First-principles data

RPBE//r2SCAN+rVV10 gives the reaction O-H* + HfCp2Me2 → O-Hf(C5H5)2Me* + CH4 (first ligand exchange) on hydroxylated m-HfO2(-111) (2.3 terminal OH nm⁻², 2.3 bridging OH nm⁻²) (periodic surface cell, 1.31 nm²) (remark: r2SCAN+rVV10 missed its lab check on barriers) an activation barrier relative to the adsorbed state of 0.61 eV, a saddle-point energy relative to the separated reactants of 1.12 eV, a reverse barrier height with respect to the products in their adsorbed state of 2.03 eV and an E_a,overall incl. desorption (largest energy increase from any state to a later one) of 1.12 eV.

HSE06-D3(BJ)//r2SCAN+rVV10 gives the etch step (*O)3Si(SH) + HF(g) → (*O)2SiF(SH) + *OH (HF breaking the Si-O back bond) on single-silanol-terminated (101) surface of α-cristobalite SiO2 with a hydroxyl density of 4.9 nm⁻² (supercell cross-section 1.63 nm²) (remark: r2SCAN+rVV10 missed its lab check on barriers) an activation barrier relative to the adsorbed reactants of 1.41 eV, a relative TS energy (separated reactants = 0) of 0.88 eV, a backward barrier of 0.25 eV and an effective barrier (largest energy rise from an earlier to a later state along the pathway) of 1.41 eV.

HSE06-D3(BJ)//r2SCAN+rVV10 gives the ligand transfer F* + AlCl(CH3)2 → Cl* + AlF(CH3)2, which hands Cl to a top In atom (originally bonded to 6 F) on InF3(01-12) surface (1.17 nm^2 surface supercell) (remark: r2SCAN+rVV10 missed its lab check on barriers; a higher saddle may lie on the way; a lower path may exist; the barrier may be largely the molecule's release from another site; the saddle may be that of another motion) an activation barrier relative to the adsorbed state of 0.99 eV and a transition-state energy vs. reactants at infinite separation of -1.15 eV.

rev-vdW-DF2//r2SCAN+rVV10 gives the reaction H* + H* → H2(g) (recombinative desorption) at two neighbouring top atoms (Ga-H and Ga-H) on H-terminated GaN(0001) (fractional H surface coverage 0.75, slab supercell with 1.05 nm² surface area per side) (remark: r2SCAN+rVV10 missed its lab check on barriers) an activation barrier of 2.41 eV and a reverse barrier height with respect to the products in their adsorbed state of 0.32 eV.

HSE06-D3(BJ)//r2SCAN+rVV10 gives the etch step CH2F2(g) → CH2F (on 1 N) + F (on 1 Si) (CH2F2 breaking its C-F bond) on clean (0001) face of beta-Si3N4 (supercell cross-section 1.50 nm²) (remark: not checked against measurements; the surface is metastable, as it has a lower form) an activation barrier relative to the adsorbed reactants of 0.34 eV, a relative TS energy (separated reactants = 0) of -0.67 eV and a backward barrier of 2.67 eV.

r2SCAN+rVV10 gives the etch step (*Ge)(*GeH)2GeH + HF(g) → (*Ge)(*GeH)GeHF + *GeH2 (HF breaking the Ge-Ge chain bond) on Ge(110), with one H on each top Ge atom (1.36 nm² cell) (remark: this method missed its lab check on barriers) an activation barrier relative to the adsorbed reactants of 1.91 eV, a relative TS energy (separated reactants = 0) of 1.75 eV and a backward barrier of 1.20 eV.

r2SCAN+rVV10 gives the reaction O-H* + AlMe2(OiPr) → O-AlMe(OiPr)* + CH4 (first ligand exchange) on hydroxylated m-ZrO2(001), OH_br density = 7.5 nm⁻² (br = bridging) (periodic surface cell, 1.07 nm²) (remark: this method missed its lab check on barriers) an activation barrier relative to the adsorbed state of 0.72 eV, a saddle-point energy relative to the separated reactants of -2.00 eV and a reverse barrier height with respect to the products in their adsorbed state of 0.91 eV.

r2SCAN+rVV10 gives the reaction Cl* + AsH3 → AsH2* + HCl on Si(100)-(2×1), with one Cl on each dimer atom (1.18 nm² cell) (remark: this method missed its lab check on barriers) an activation energy from the adsorbed state of 1.13 eV and an E_TS − E(separated reactants) of 0.98 eV.

rev-vdW-DF2//r2SCAN+rVV10 predicts that the reaction C2H2N3* + H* → triazole at a full inhibitor layer of 1,2,4-triazole (bound by triazole + OH* → C2H2N3* + H2O; 2.7 per nm²) on a-Al2O3 with an OH site density of 7.2 sites/nm² (simulation cell cross-section 1.11 nm²) (remark: r2SCAN+rVV10 missed its lab check on layers' densities and losses; one patch of a glass that a learned potential made; the slab has a lower form) has an activation energy of 2.23 eV, a reaction energy with products adsorbed of 1.00 eV, a ΔE_rxn (separated products) of 2.63 eV and a gaseous product desorption energy of 1.63 eV.

HSE06-D3(BJ)//r2SCAN+rVV10 gives the reaction SiH2(g) + CH3* → CH2(SiH3)* (insertion in a surface bond) at a surface C atom on otherwise H-covered 4H-SiC(000-1) (H* on an C next to the site, 0.98 nm² cell) (remark: not checked against measurements) an activation barrier relative to the adsorbed state of 0.88 eV and a reverse activation barrier E_a(rev) of 2.76 eV.

rev-vdW-DF2//r2SCAN+rVV10 predicts that the reaction SiH3CH3(g) + H* → SiH2CH3* + H2(g) (exchange with a surface group; the two bonds swap partners) at a surface Ge atom next to Ge on H-saturated Si(001)-(2×1) surface (slab area 2.36 nm² per cell) (remark: not checked against measurements) has an energy barrier relative to the adsorbed reactants of 1.81 eV, a relative energy of the TS (separated reactants = 0) of 1.55 eV, a back-reaction barrier from the surface-bound products of 1.98 eV and an overall ΔE‡ including the desorption step (greatest rise from any state to any that follows it) of 1.81 eV.

optB88-vdW//r2SCAN+rVV10 gives the reaction MoCl5 → MoCl5* (between the inhibitors) at a full inhibitor layer of acetylacetone (enol) (bound by Hacac → C5H7O2* + ½ H2; 2.5 per nm²) on clean Ru(0001) surface (simulation cell cross-section 1.57 nm²) (remark: not checked against measurements; the adsorbed precursor is ionized, so this holds only at about one per cell; the inhibitors move aside, over an unknown barrier; the top may be a constrained point on the way into the layer) an activation energy from the adsorbed state of 0.73 eV.

rev-vdW-DF2//r2SCAN+rVV10 predicts that the reaction [C2H3O2]* + MoO2Cl2 → Cl* + [C2H3O2]MoO2Cl* at a full inhibitor layer of acetic acid (bound by AcOH → C2H3O2* + ½ H2; 5.6 per nm²) on bare TiN(100) (1.78 nm² cell) (remark: not checked against measurements; from a constrained structure, not a true saddle; the adsorbed precursor is ionized, so this holds only at about one per cell) has an activation energy from the adsorbed state of 1.16 eV.

rev-vdW-DF2 on r2SCAN+rVV10 geometries predicts that the reaction Si-O + H2 → Si-H + H-O of one molecule with one Si-O bond in non-crystalline SiOCN with 11 atom % H (represented by Si40O40N18C10H14) (at the bond with the most stable TS found) (remark: barely checked against measurements; the glass is a bond-switching model; probably about 0.2 eV too low, to judge by coupled cluster on molecules) has an E_a (from the molecule's lowest state next to the bond) of 1.88 eV.

rev-vdW-DF2 on r2SCAN+rVV10 geometries predicts that the reaction Si-H + HF → Si-F + H2 of one molecule with one Si-H bond in hydrogenated amorphous silicon, with 10% H (modelled as H12Si108) (at one 1.49 Å bond picked for a low transition state, with the attacked Si bonded to H at 1.49, H at 1.49, Si at 2.30 and Si at 2.30 Å, and the leaving H to Si at 1.49 Å, the 1st of 2 such) (remark: barely checked against measurements; a learned potential made the glass; other bonds change too; probably about 0.2 eV too low, to judge by coupled cluster on molecules; the highest of 2 saddles) has an E_a (from the molecule's lowest state next to the bond) of 1.34 eV.

RPBE//r2SCAN+rVV10 gives the etch step *TaOF2 + *F → TaOF3(g) (the Ta is an adatom, and takes F from the terrace) on Ta(110) with a terrace F coverage of 3.3 nm⁻² (1.23 nm^2 surface supercell) (remark: not checked against measurements; its electronic state is in doubt) an activation barrier of 0.70 eV and an E_a,overall (largest rise from any state to a later one, incl. desorption) of 1.94 eV.